First-principles data

* Zr₃GeO₈ (space group I4̄2m), Ru incorporated on the Zr sublattice (Ru_Zr) (8-fold site), 1 out of 6: HSE calculated E_gap (HOMO-LUMO) 2.410 eV
* Zr2TaNbN4 (space group P3m1), neutral Nb vacancy, 32-atom cell, from the pure elements: GGA-PBEsol formation energy E_f 2.91 eV